orthorhombic Pt3Au2Ag in Amm2, orthorhombic, (010) surface plane, 8.3 Å thick by PET-OMAD-S (machine-learned potential) => surface energy per unit area 1.64 J/m²